First-principles data

Crystal & Symmetry & Method & Formation energy per atom [eV atom⁻¹] \\
\hline
Cs2Li2VTe4 & C222 & r²SCAN+rVV10 & -1.02 \\